With DFT-LDA, we obtain for NbMoN2 (P-3m1) a DOS within ~0.2 eV of E$_{F}$ of 0.403 states/eV per atom and a ⟨v$_{F}$⟩ of 5.981 10⁵ m/s. Calculations on NiAs-type PtBi with rSCAN yield a DOS within ~0.2 eV of E$_{F}$ of 0.453 states/eV per atom. Calculations on tetragonal CuAl (P4/mmm, No. 123) with WC yield a DOS within ~0.2 eV of E$_{F}$ of 0.341 states/eV per atom and a ⟨v$_{F}$⟩ of 9.636 10⁵ m/s. Calculations on orthorhombic In$_{2}$WB$_{2}$ (Imm2, No. 44) (under +1.12% shear between [100] and [010]) with DFT (PBEsol) yield a DOS within ~0.2 eV of E$_{F}$ of 0.325 states/eV per atom, an E$_{strain}$ of 0.335 meV/atom and a shear stress τ of 0.616 GPa. With DFT (PBE), we obtain for trigonal MoTi$_{2}$N$_{3}$ (P-3m1, No. 164) a DOS within ~0.2 eV of E$_{F}$ of 0.530 states/eV per atom. With DFT (PBEsol), we obtain for rhombohedral AlPtTa$_{3}$Nb$_{3}$ (R3, No. 146) (+2.25% biaxial strain parallel to (0001)) a DOS within ~0.2 eV of E$_{F}$ of 1.310 states/eV per atom, an E$_{strain}$ of 14.49 meV/atom and an average in-plane stress (σ$_{xx}$ + σ$_{yy}$)/2 (tensile > 0) of 6.159 GPa. With DFT (PBEsol), we obtain for CoSb2 (Pnnm) (+2% uniaxial strain along [010], other dimensions held) a DOS within ~0.2 eV of E$_{F}$ of 0.315 states/eV per atom, an E$_{strain}$ of 5.998 meV/atom and an axial stress under uniaxial loading (tensile positive) of 4.854 GPa. Calculations on ThCr2Si2-type Pd$_{2}$LaAs$_{2}$ (same cell size and shape as SrPd$_{2}$As$_{2}$) with r2SCAN meta-GGA yield a DOS within ~0.2 eV of E$_{F}$ of 0.320 states/eV per atom. With DFT-LDA, we obtain for hexagonal ScBN$_{2}$ (P-6m2, No. 187) a DOS within ~0.2 eV of E$_{F}$ of 0.369 states/eV per atom and a ⟨v$_{F}$⟩ of 1.754 10⁵ m/s. Calculations on CuZr (Cm) (+1.6% uniaxial strain along [100]) with DFT (PBEsol) yield a DOS within ~0.2 eV of E$_{F}$ of 0.988 states/eV per atom, an E$_{strain}$ of 0.880 meV/atom and an axial stress under uniaxial loading (tensile positive) of 1.093 GPa. With DFT (PBE), we obtain for trigonal In$_{3}$Ni$_{2}$ (P-3m1, No. 164) (+2% biaxial strain parallel to (0001)) a DOS within ~0.2 eV of E$_{F}$ of 0.382 states/eV per atom and an average in-plane stress (σ$_{xx}$ + σ$_{yy}$)/2 (tensile > 0) of 3.172 GPa. Calculations on rhombohedral Ta$_{4}$HfC$_{2}$N$_{3}$ (R3m, No. 160) (at p = 8 GPa) with WC yield a DOS within ~0.2 eV of E$_{F}$ of 0.285 states/eV per atom. Calculations on cubic InGdLi$_{2}$ (Fm-3m, No. 225) with DFT (PBEsol) (remark: doubtful: the average over energy may be far from the value at the Fermi level itself, and can even change the other way) yield a DOS within ~0.2 eV of E$_{F}$ of 0.355 states/eV per atom, a ⟨v$_{F}$⟩ of 2.402 10⁵ m/s and a spin polarization near E$_{F}$ of -36.30 %. With DFT (PBE), we obtain for monoclinic V$_{2}$CrNbTa$_{2}$C$_{4}$ (Pm, No. 6) (same cell size and shape as Ta$_{2}$HfNbV$_{2}$C$_{4}$) a DOS within ~0.2 eV of E$_{F}$ of 0.598 states/eV per atom, a spin polarization near E$_{F}$ of 27.19 % and a maximum local spin moment of 1.251 μB. With DFT (PBE), we obtain for Hg3Bi (Fm-3m) (remark: doubtful) a DOS within ~0.2 eV of E$_{F}$ of 0.522 states/eV per atom. Calculations on ZrTaSi2 (Pmmm) (at 4 GPa) with DFT (PBE) yield a DOS within ~0.2 eV of E$_{F}$ of 0.527 states/eV per atom. With rev-vdW-DF2, we obtain for MgCdCu2O4 (P4mm) (at 2.5 GPa) a DOS within ~0.2 eV of E$_{F}$ of 0.288 states/eV per atom. Calculations on hexagonal RuNbB (P-62m, No. 189) (ε_[11-20] = +3%, uniaxial) with DFT (PBE) yield a DOS within ~0.2 eV of E$_{F}$ of 0.668 states/eV per atom and an axial stress under uniaxial loading (tensile positive) of 9.207 GPa. With DFT (PBE), we obtain for hexagonal ZrHfN$_{2}$ (P-6m2, No. 187) (+3% biaxial strain parallel to (11-20)) a DOS within ~0.2 eV of E$_{F}$ of 0.302 states/eV per atom and an average in-plane stress (σ$_{xx}$ + σ$_{yy}$)/2 (tensile > 0) of 14.62 GPa. Calculations on WTiSi2 (Pmm2) with r2SCAN meta-GGA yield a DOS within ~0.2 eV of E$_{F}$ of 0.369 states/eV per atom and a ⟨v$_{F}$⟩ of 6.431 10⁵ m/s. Calculations on cubic PtMg (P2$_{1}$3, No. 198) (-1% biaxial strain parallel to (001)) with WC yield a DOS within ~0.2 eV of E$_{F}$ of 0.402 states/eV per atom. With DFT-LDA, we obtain for a 2D sheet of SnTiSe$_{4}$ (same cell size and shape as HfSnSe$_{4}$) (remark: doubtful) a DOS within ~0.2 eV of E$_{F}$ of 0.259 states/eV per atom. Calculations on Ag2SeS (R-3m) with DFT (PBE) yield a DOS within ~0.2 eV of E$_{F}$ of 0.553 states/eV per atom and a ⟨v$_{F}$⟩ of 6.590 10⁵ m/s. Calculations on tetragonal SnCuO$_{2}$ (P4mm, No. 99) with DFT-LDA yield a DOS within ~0.2 eV of E$_{F}$ of 0.375 states/eV per atom and a ⟨v$_{F}$⟩ of 3.772 10⁵ m/s. Calculations on orthorhombic Ni$_{3}$Fe$_{2}$Mn (Pmmm, No. 47) with DFT (PBE) yield a DOS within ~0.2 eV of E$_{F}$ of 1.052 states/eV per atom, a spin polarization near E$_{F}$ of 26.20 % and a maximum local spin moment of 2.446 μB. With r2SCAN meta-GGA, we obtain for cubic Ta$_{4}$CN$_{3}$ (Pm-3m, No. 221) a DOS within ~0.2 eV of E$_{F}$ of 0.409 states/eV per atom. Calculations on TaReS4 (P-6m2) with rev-vdW-DF2 yield a DOS within ~0.2 eV of E$_{F}$ of 0.731 states/eV per atom. With DFT (PBE), we obtain for NiAs-type MoN (P63/mmc) (at 10 GPa) a DOS within ~0.2 eV of E$_{F}$ of 0.468 states/eV per atom and a ⟨v$_{F}$⟩ of 6.946 10⁵ m/s. Calculations on monoclinic GaAuSSe (Cm, No. 8) with PBE+D3(BJ) (remark: doubtful) yield a DOS within ~0.2 eV of E$_{F}$ of 0.218 states/eV per atom. With DFT-LDA, we obtain for hexagonal ReMoS$_{4}$ (P-6m2, No. 187) (at p = 4 GPa) a DOS within ~0.2 eV of E$_{F}$ of 0.483 states/eV per atom. With DFT (PBEsol), we obtain for tetragonal WZrK$_{2}$O$_{6}$ (P4/mmm, No. 123) (-1.6% biaxial strain parallel to (100)) a DOS within ~0.2 eV of E$_{F}$ of 0.102 states/eV per atom, an E$_{strain}$ of 9.537 meV/atom and an average in-plane stress (σ$_{xx}$ + σ$_{yy}$)/2 (tensile > 0) of -7.063 GPa. Calculations on cubic KSb$_{2}$ (Fd-3m, No. 227) (same cell size and shape as KBi$_{2}$) with DFT (PBEsol) (remark: doubtful) yield a DOS within ~0.2 eV of E$_{F}$ of 0.827 states/eV per atom.